V2PdAgS4 in P-3m1 / PET-OMat-S (machine-learned potential) / GH: 37.78 GPa / aggregate Young's modulus Y (VRH): 100.0 GPa / elastic stiffness c11: 134.6 GPa / elastic stiffness c12: 46.08 GPa / elastic stiffness c13: 60.25 GPa / elastic stiffness c33: 312.7 GPa
K4AgAuBr10 in P4mm / MS1 (remark: doubtful) / conduction-band effective mass: 0.31 m_0
Ni2P2O7 in C2/m, (110)-oriented surface, d_slab = 9.9 Å / r2SCAN+rVV10 (remark: not the ground state) / ionization energy: 7.03 eV
FeB in Cmcm, Rh substituting for Fe, 1 in 12 / DFT (PBEsol) / density of electronic states g(E) within roughly 0.4 eV on either side of the Fermi level: 0.776 states/eV per atom / spin polarization around the Fermi energy: -51.89 % / net magnetic moment of the simulation cell (spin only): 12.16 Bohr magnetons / largest local spin magnetic moment μ_spin: 1.355 Bohr magnetons
V2MnBr6 in C2/m, sheet, 2 layers / HSE12 (remark: not the ground state) / largest local spin magnetic moment μ_spin: 4.594 Bohr magnetons
ScNi3Ga2 in P6_3/mmc / r2SCAN+rVV10 / heat of formation: -0.57 eV per atom
Pb2CdSTe2 in P-3m1, (11-20) surface, 13.0 Å film / hybrid DFT (HSE06) (remark: doubtful: the cells may differ in a second way, such as a distortion that only some of them made, so their differences needn't come from the stated change) / EA: 3.74 eV
W2Pt2AgAu in Imma / DFT (r2SCAN) / V/N: 16.1 Å^3/atom